r²SCAN run on TlInTe2 (thallium indium ditelluride) (I-4m2), using the CsInTe2 cell parameters finished: average nearest-neighbor distance = 3.128 Å, mean distance d_avg of the 8 nearest atoms from the Tl site = 3.895 Å
r²SCAN run on Al4NP2As (P-4m2), using the Ga4NP2As cell parameters finished: average nearest-neighbor distance = 2.247 Å, mean distance d_avg of the 4 nearest atoms from the Al site = 2.292 Å
r²SCAN run on TaAl (P213), on the lattice of TaSn finished: average nearest-neighbor distance = 2.791 Å, mean distance d_avg of the 13 nearest atoms from the Al site = 3.109 Å
r²SCAN run on Mg2RuSn (P63/mmc), using the Mg2RuGa cell parameters finished: average nearest-neighbor distance = 2.656 Å, mean distance d_avg of the 3 nearest atoms from the Sn site = 2.495 Å
r2SCAN+D3(BJ) run on SbS2 (P21), using the AsS2 cell parameters finished: average nearest-neighbor distance = 2.316 Å, mean distance d_avg of the 3 nearest atoms from the Sb site = 2.553 Å
r²SCAN run on InAl3AsBi3 (R3m), using the InAl3AsSb3 cell parameters finished: average nearest-neighbor distance = 2.613 Å, mean distance d_avg of the 4 nearest atoms from the Bi site = 2.712 Å
r2SCAN+D3(BJ) run on Au2Bi2O2SSe (P4mm), using the Ag2Bi2O2SSe cell parameters finished: average nearest-neighbor distance = 2.534 Å, mean distance d_avg of the 8 nearest atoms from the Au site = 2.777 Å
r²SCAN run on ZrV2CN2 (Imm2), using the ZrNb2CN2 cell parameters finished: average nearest-neighbor distance = 2.132 Å, mean distance d_avg of the 6 nearest atoms from the V site = 2.235 Å
r²SCAN run on B11 TiAg (P4/nmm), +3.6% shear strain between [100] and [001] finished: average nearest-neighbor distance = 2.819 Å, minimum first-shell distance around Ag = 2.869 Å, longest Ag bond length in the first coordination shell = 2.971 Å
GGA-PBEsol run on NiSi (nickel monosilicide) (C2/m), using the PtSi cell parameters finished: average nearest-neighbor distance = 2.370 Å, mean distance d_avg of the 4 nearest atoms from the Ni site = 2.380 Å
HSE run on BiTaO4 (bismuth tantalate) (I41/amd), using the BiVO4 cell parameters finished: average nearest-neighbor distance = 1.899 Å, mean distance d_avg of the 4 nearest atoms from the Ta site = 1.821 Å
r²SCAN run on InAlPAs (Pmc21), using the InAlPSb cell parameters finished: average nearest-neighbor distance = 2.551 Å, mean distance d_avg of the 4 nearest atoms from the As site = 2.628 Å
HSE run on InAl5P6 (R3), using the InGa5P6 cell parameters finished: average nearest-neighbor distance = 2.378 Å, mean distance d_avg of the 4 nearest atoms from the Al site = 2.374 Å
GGA-PBEsol run on NiZrF6 (R-3m), using the PdZrF6 cell parameters (remark: doubtful) finished: average nearest-neighbor distance = 2.046 Å, mean distance d_avg of the 6 nearest atoms from the Ni site = 2.075 Å
r²SCAN run on LuNi (Pm-3m), on the lattice of ScNi finished: average nearest-neighbor distance = 2.725 Å, mean distance d_avg of the 8 nearest atoms from the Lu site = 2.725 Å
r²SCAN run on MgGeP2 (magnesium germanium phosphide) (I-42d), +2.4% uniaxial deformation along [001], cell otherwise fixed finished: average nearest-neighbor distance = 2.402 Å, minimum first-shell distance around Mg = 2.557 Å, longest Mg bond length in the first coordination shell = 2.557 Å
HSE run on gamma-silicon nitride (Fd-3m), +3% biaxial strain in (111), no Poisson relaxation finished: average nearest-neighbor distance = 1.833 Å, minimum first-shell distance around Si = 1.779 Å, longest Si bond length in the first coordination shell = 1.912 Å
r²SCAN run on Li2Sc2STe3 (C2), using the Li2In2STe3 cell parameters finished: average nearest-neighbor distance = 2.580 Å, mean distance d_avg of the 4 nearest atoms from the Sc site = 2.699 Å
r²SCAN run on Ni2TaAl3 (Cmmm), on the lattice of Ti2TaAl3 finished: average nearest-neighbor distance = 2.787 Å, mean distance d_avg of the 12 nearest atoms from the Ni site = 2.830 Å
r²SCAN run on Cd4Mg3Se2Te5 (R3m), on the lattice of Hg4Mg3Se2Te5 finished: average nearest-neighbor distance = 2.736 Å, mean distance d_avg of the 4 nearest atoms from the Cd site = 2.793 Å
r²SCAN run on D022 VPd3, +1.5% shear deformation between [100] and [001] finished: average nearest-neighbor distance = 2.718 Å, minimum first-shell distance around Pd = 2.716 Å, longest Pd bond length in the first coordination shell = 2.762 Å
HSE run on Rb2KTlBr4 (P2/m), using the Rb2KTlI4 cell parameters finished: average nearest-neighbor distance = 3.621 Å, mean distance d_avg of the 6 nearest atoms from the Br site = 3.644 Å
r²SCAN run on CrNi2 (Immm), using the MoNi2 cell parameters finished: average nearest-neighbor distance = 2.538 Å, mean distance d_avg of the 12 nearest atoms from the Cr site = 2.571 Å
r²SCAN run on InGaAl2N4 (Amm2), -1.5% biaxial strain in the (001) plane, other dimensions held finished: average nearest-neighbor distance = 1.909 Å, minimum first-shell distance around In = 2.075 Å, longest In bond length in the first coordination shell = 2.095 Å
r²SCAN run on In4SbAs5 (Imm2), using the In4GaAs5 cell parameters finished: average nearest-neighbor distance = 2.587 Å, mean distance d_avg of the 4 nearest atoms from the Sb site = 2.735 Å
r²SCAN run on CdMnCr4Se8 (F-43m), using the MgMnCr4Se8 cell parameters finished: average nearest-neighbor distance = 2.528 Å, mean distance d_avg of the 4 nearest atoms from the Cd site = 2.580 Å
r²SCAN run on Ca2PtAuN (P4/mmm), using the Ca2NiAuN cell parameters finished: average nearest-neighbor distance = 2.330 Å, mean distance d_avg of the 2 nearest atoms from the Pt site = 1.790 Å
r²SCAN run on Ni5Al3 (Cmmm), +2% biaxial strain in the (100) plane, other dimensions held finished: average nearest-neighbor distance = 2.456 Å, minimum first-shell distance around Ni = 2.401 Å, longest Ni bond length in the first coordination shell = 2.936 Å
r²SCAN run on YInO3 (yttrium indium oxide) (Pna21), using the BiInO3 cell parameters finished: average nearest-neighbor distance = 2.210 Å, mean distance d_avg of the 6 nearest atoms from the Y site = 2.366 Å
r²SCAN run on ScAgZnAl (F-43m), using the ScCuZnAl cell parameters finished: average nearest-neighbor distance = 2.705 Å, mean distance d_avg of the 8 nearest atoms from the Ag site = 2.705 Å
r²SCAN run on Ag2CdGeSeTe3 (Cm), +2% uniaxial deformation along [100], cell otherwise fixed finished: average nearest-neighbor distance = 2.602 Å, minimum first-shell distance around Se = 2.421 Å, longest Se bond length in the first coordination shell = 2.767 Å
r²SCAN run on In2Sb (P63/mmc), using the In2Bi cell parameters finished: average nearest-neighbor distance = 3.222 Å, mean distance d_avg of the 11 nearest atoms from the Sb site = 3.421 Å